Calculated properties

When SrO (Fm-3m) is measured, the electron mass is 0.77 m_e (polaron, Hall mobility). Calculations on rock salt SrO with LDA yield a conduction-band effective mass of 0.50 m_e.

Calculations on rhombohedral NbScSrBaO6 (R3) with r²SCAN (remark: doubtful: two programs disagree under PBEsol) yield a conduction-band effective mass of 0.71 m_e.

With r²SCAN, we obtain for Cd5SnS5Se (Cm) a conduction-band effective mass of 0.37 m_e.

Calculations on C14H12O8S4 (P-1) (+2.4% uniaxial strain along [100]) with r2SCAN+D3(BJ) (remark: doubtful: the result may have an error that comes from the set-up or the analysis) yield a conduction-band effective mass of 3.45 m_e.

With LDA, we obtain for K4NaLiB2P4 (Cm) a conduction-band effective mass of 0.88 m_e.

Calculations on monoclinic C2H4N2S2 (P2_1/c) (P = 2 GPa) with LDA (remark: doubtful) yield a conduction-band effective mass of 1.42 m_e.

Calculations on triclinic C10H4N2S2 (P-1) with LDA yield a conduction-band effective mass of 2.02 m_e.

With HSE, we obtain for cubic MgTe (F-43m) (P = 3 GPa) a conduction-band effective mass of 0.36 m_e.

When SiO2 (amorphous) is measured, the electron mass is 0.5 m_e (film, tunnelling effective mass, thermally grown thin oxide, Fowler-Nordheim tunnelling). With GGA-PBEsol, we obtain for monoclinic SiO2 (P2_1/c) (under biaxial strain of -2.25% in the (100) plane, other dimensions fixed) a conduction-band effective mass of 0.56 m_e.

With GGA-PBEsol, we obtain for triclinic ordered Tl2Si0.5Ge0.5S5 (P1) (using the In4SiGeS10 cell parameters) a conduction-band effective mass of 0.21 m_e.

With GGA-PBEsol, we obtain for rhombohedral ordered Ba2NBr0.5I0.5 (R-3m) a conduction-band effective mass of 0.54 m_e.

Calculations on rhombohedral YOI (R-3m) (under biaxial strain of +2.4% in the (0001) plane, other dimensions fixed) with rev-vdW-DF2 yield a conduction-band effective mass of 1.30 m_e.